First-principles data

Calculations on S-doped Σ5 (210)[001] symmetric tilt grain boundary of bcc Mo (most favorable segregation site, 1 solute per 0.89 nm²) with r2SCAN yield a shortest S-Mo distance from the solute of 2.43 Å, a Bader charge of the S solute of -1.27 e and a Voronoi volume of the S solute of 13.0 Å³.